{"compound": "HfTe3", "space_group": "P21/m", "system": "r2SCAN structure, axes b < a < c", "method": "r²SCAN + SOC + Boltzmann transport with a constant mean free path", "remark": "not checked against measurements; without dispersion, so weakly bound layers or chains may lie too far apart", "orbital contribution to the transverse MR ratio (3-axis avg., B·λ = 100 T·nm) [%]": 1.3, "orbital contribution to the transverse MR ratio (3-axis avg., B·λ = 1000 T·nm) [%]": 44, "longitudinal orbital magnetoresistance Δρ/ρ at Bℓ = 100 T nm, averaged over three axes [%]": 0.72, "longitudinal orbital magnetoresistance Δρ/ρ at Bℓ = 1000 T nm, averaged over three axes [%]": 14}
{"compound": "Ga3Nb5", "space_group": "I4/mcm", "system": "r2SCAN structure", "method": "r²SCAN + SOC + Boltzmann transport with a constant mean free path", "remark": "not checked against measurements", "orbital contribution to the transverse MR ratio (3-axis avg., B·λ = 100 T·nm) [%]": 3.3, "orbital contribution to the transverse MR ratio (3-axis avg., B·λ = 1000 T·nm) [%]": 70, "longitudinal orbital magnetoresistance Δρ/ρ at Bℓ = 100 T nm, averaged over three axes [%]": 1.6, "longitudinal orbital magnetoresistance Δρ/ρ at Bℓ = 1000 T nm, averaged over three axes [%]": 22}
{"compound": "inverse perovskite Ca3NTl", "system": "r2SCAN structure", "method": "r²SCAN + Boltzmann transport with a constant mean free path", "remark": "not checked against measurements", "orbital contribution to the transverse MR ratio (3-axis avg., B·λ = 100 T·nm) [%]": 1.0, "orbital contribution to the transverse MR ratio (3-axis avg., B·λ = 1000 T·nm) [%]": 25, "longitudinal orbital magnetoresistance Δρ/ρ at Bℓ = 100 T nm, averaged over three axes [%]": 0.058, "longitudinal orbital magnetoresistance Δρ/ρ at Bℓ = 1000 T nm, averaged over three axes [%]": 1.3}
{"compound": "B2 RuZr", "space_group": "Pm-3m", "system": "r2SCAN structure", "method": "LAK + Boltzmann transport with a constant mean free path", "remark": "not checked against measurements", "orbital contribution to the transverse MR ratio (3-axis avg., B·λ = 100 T·nm) [%]": 0.73, "orbital contribution to the transverse MR ratio (3-axis avg., B·λ = 1000 T·nm) [%]": 36, "longitudinal orbital magnetoresistance Δρ/ρ at Bℓ = 100 T nm, averaged over three axes [%]": 0.051, "longitudinal orbital magnetoresistance Δρ/ρ at Bℓ = 1000 T nm, averaged over three axes [%]": 1.0}
{"compound": "InLaPt", "space_group": "P-62m", "system": "r2SCAN structure", "method": "HSE06 + Boltzmann transport with a constant mean free path", "remark": "not checked against measurements", "orbital contribution to the transverse MR ratio (3-axis avg., B·λ = 100 T·nm) [%]": 2.5, "orbital contribution to the transverse MR ratio (3-axis avg., B·λ = 1000 T·nm) [%]": 66, "longitudinal orbital magnetoresistance Δρ/ρ at Bℓ = 100 T nm, averaged over three axes [%]": 1.3, "longitudinal orbital magnetoresistance Δρ/ρ at Bℓ = 1000 T nm, averaged over three axes [%]": 24}
{"compound": "Ba5Sn3", "space_group": "I4/mcm", "system": "r2SCAN structure", "method": "PBEsol + Boltzmann transport with a constant mean free path", "remark": "not checked against measurements", "orbital contribution to the transverse MR ratio (3-axis avg., B·λ = 100 T·nm) [%]": 2.0, "orbital contribution to the transverse MR ratio (3-axis avg., B·λ = 1000 T·nm) [%]": 80, "longitudinal orbital magnetoresistance Δρ/ρ at Bℓ = 100 T nm, averaged over three axes [%]": 0.35, "longitudinal orbital magnetoresistance Δρ/ρ at Bℓ = 1000 T nm, averaged over three axes [%]": 5.2}
{"compound": "Bi5K6Zn", "space_group": "Pmmn", "system": "r2SCAN structure, axes a < c < b", "method": "LAK + Boltzmann transport with a constant mean free path", "remark": "not checked against measurements; without dispersion, so weakly bound layers or chains may lie too far apart; its Fermi surface is small, so slight doping could change this greatly", "orbital contribution to the transverse MR ratio (3-axis avg., B·λ = 100 T·nm) [%]": 1.8, "orbital contribution to the transverse MR ratio (3-axis avg., B·λ = 1000 T·nm) [%]": 110, "longitudinal orbital magnetoresistance Δρ/ρ at Bℓ = 100 T nm, averaged over three axes [%]": 1.6, "longitudinal orbital magnetoresistance Δρ/ρ at Bℓ = 1000 T nm, averaged over three axes [%]": 50}
{"compound": "BiPd", "space_group": "P21/c", "system": "r2SCAN structure, axes a < c < b", "method": "LAK + Boltzmann transport with a constant mean free path", "remark": "not checked against measurements", "orbital contribution to the transverse MR ratio (3-axis avg., B·λ = 100 T·nm) [%]": 3.5, "orbital contribution to the transverse MR ratio (3-axis avg., B·λ = 1000 T·nm) [%]": 61, "longitudinal orbital magnetoresistance Δρ/ρ at Bℓ = 100 T nm, averaged over three axes [%]": 2.0, "longitudinal orbital magnetoresistance Δρ/ρ at Bℓ = 1000 T nm, averaged over three axes [%]": 33}
{"compound": "YNi4P2", "space_group": "P42/mnm", "system": "r2SCAN structure", "method": "r²SCAN + SOC + Boltzmann transport with a constant mean free path", "remark": "not checked against measurements", "orbital contribution to the transverse MR ratio (3-axis avg., B·λ = 100 T·nm) [%]": 4.1, "orbital contribution to the transverse MR ratio (3-axis avg., B·λ = 1000 T·nm) [%]": 84, "longitudinal orbital magnetoresistance Δρ/ρ at Bℓ = 100 T nm, averaged over three axes [%]": 1.3, "longitudinal orbital magnetoresistance Δρ/ρ at Bℓ = 1000 T nm, averaged over three axes [%]": 20}
{"compound": "B4Rh5Sr2", "space_group": "Fmmm", "system": "r2SCAN structure, axes a < b < c", "method": "LAK + Boltzmann transport with a constant mean free path", "remark": "not checked against measurements", "orbital contribution to the transverse MR ratio (3-axis avg., B·λ = 100 T·nm) [%]": 1.5, "orbital contribution to the transverse MR ratio (3-axis avg., B·λ = 1000 T·nm) [%]": 42, "longitudinal orbital magnetoresistance Δρ/ρ at Bℓ = 100 T nm, averaged over three axes [%]": 0.67, "longitudinal orbital magnetoresistance Δρ/ρ at Bℓ = 1000 T nm, averaged over three axes [%]": 18}
{"compound": "Hf6NiSb2", "space_group": "P-62m", "system": "r2SCAN structure", "method": "HSE06 + Boltzmann transport with a constant mean free path", "remark": "not checked against measurements", "orbital contribution to the transverse MR ratio (3-axis avg., B·λ = 100 T·nm) [%]": 1.1, "orbital contribution to the transverse MR ratio (3-axis avg., B·λ = 1000 T·nm) [%]": 42, "longitudinal orbital magnetoresistance Δρ/ρ at Bℓ = 100 T nm, averaged over three axes [%]": 0.48, "longitudinal orbital magnetoresistance Δρ/ρ at Bℓ = 1000 T nm, averaged over three axes [%]": 21}
{"compound": "CsCl-type MgPd", "space_group": "Pm-3m", "system": "r2SCAN structure", "method": "r²SCAN + SOC + Boltzmann transport with a constant mean free path", "remark": "not checked against measurements; the lattice has imaginary phonons at 295 K in one or more functionals", "orbital contribution to the transverse MR ratio (3-axis avg., B·λ = 100 T·nm) [%]": 1.6, "orbital contribution to the transverse MR ratio (3-axis avg., B·λ = 1000 T·nm) [%]": 30, "longitudinal orbital magnetoresistance Δρ/ρ at Bℓ = 100 T nm, averaged over three axes [%]": 0.18, "longitudinal orbital magnetoresistance Δρ/ρ at Bℓ = 1000 T nm, averaged over three axes [%]": 2.2}